First-principles data

* CsSe3 [P-1], +1.6% uniaxial strain along [001]: DFT-r2SCAN volume 37 Å³ per atom
* Sr5Pt4 [C2/m]: DFT-PBEsol volume 28 Å³ per atom
* orthorhombic Ru$_6$Al$_5$Si [Cmmm]: DFT-HSE06 volume 13 Å³ per atom
* monoclinic ordered Sn$_{0.5}$Ge$_{0.5}$O [Pc], ε$_{biax}$ = +0.5% in the (010) plane: rev-vdW-DF2 volume 18 Å³ per atom